{"compound": "amorphous In-Ga oxide (In:Ga = 1:2)", "system": "Ga atom (bonded to 4 O; 3.68 Å from the defect) at an O vacancy (charge +2; the missing O was bonded to 1 In and 2 Ga; nearest metals Ga at 1.7 Å, Ga at 2.0 Å, In at 2.5 Å, Ga at 3.0 Å and Ga at 3.0 Å)", "method": "HSE06 on r2SCAN geometries", "remark": "such values missed their lab check; a learned potential made the glass", "⁷¹Ga quadrupole coupling constant (C_Q) [MHz]": 17.0}
{"compound": "amorphous Ga2O3", "system": "Ga atom (bonded to 4 O; 2.79 Å from the defect) at interstitial H (charge +1; as a hydroxyl; nearest metals Ga at 2.5 Å, Ga at 2.5 Å, Ga at 2.8 Å, Ga at 2.9 Å and Ga at 3.2 Å)", "method": "HSE06 on r2SCAN geometries", "remark": "such values missed their lab check; a learned potential made the glass; includes a lasting rearrangement of the glass", "⁷¹Ga quadrupole coupling constant (C_Q) [MHz]": -22.0}
{"compound": "In-Ga-O in the amorphous phase (In:Ga at. ratio 1:5)", "system": "Ga atom (bonded to 5 O; 3.30 Å from the defect) at an O vacancy holding one H (charge -1; as H on metal; the missing O was bonded to 3 Ga; nearest metals Ga at 1.8 Å, Ga at 1.8 Å, Ga at 2.0 Å, Ga at 3.3 Å and Ga at 3.6 Å)", "method": "HSE06 on r2SCAN geometries", "remark": "such values missed their lab check; a learned potential made the glass; metals trap two of the electrons, and in HSE06 such forms are almost never as stable as charge +1", "⁷¹Ga quadrupole coupling constant (C_Q) [MHz]": 7.9}
{"compound": "Ga-Zn-O in the amorphous phase (Ga:Zn at. ratio 2:1)", "system": "Ga atom (bonded to 4 O at 1.81 to 1.87 Å) (the 2nd highest in coupling of 4 such), defect-free, quenched sample 6", "method": "LAK on r2SCAN geometries", "remark": "such values missed their lab check; a learned potential made the glass", "⁷¹Ga quadrupole coupling constant (C_Q) [MHz]": -13.4}